Simulation summary

Formula  Symmetry  Case  Theory  Remark  Result
orthorhombic La5CO4  No. 71  -  r²SCAN  -  mass density 7.16 g/cm^3; E_compound − E_competing phases 25 meV per atom; atomisation energy per atom 6.38 eV/atom; N(EF) 0.34 per eV per atom
rhombohedral Ca3Tl4  No. 148  -  linear response in r2SCAN  -  λep (r2SCAN) 0.66
cubic PdAg7  No. 225  -  r²SCAN  -  magnetic moment per atom 0.00 μB per atom
cubic Rb2InAlF6(110) surface  No. 225  -  r²SCAN  -  surface energy σ 0.24 J/m²
MnPtZn2  Fm-3m  double counting: following, bands: r2scan, kelvin: 600  r2SCAN+DMFT at 600 K, paramagnetic, with an assumed rate for phonons  -  paramagnetic-state electrical resistivity at 600 K from dynamical mean-field theory 94 μΩ·cm; Seebeck coefficient S of the paramagnetic phase at T = 600 K from DMFT 11 μV K⁻¹
Zn2NiTa2O8  C2/c  -  r2SCAN+U  the magnetic order is undecided  magnetic moment per atom 0.15 μB per atom
gamma-boron  -  -  phonons at Γ and the response to a field (r2SCAN)  -  total (electronic + ionic) dielectric constant passed to AMSET 13.5; polar phonon effective energy ħω_eff 55 meV
monoclinic CaY2Te4  No. 10  -  HSE  -  computed bandgap 1.28 eV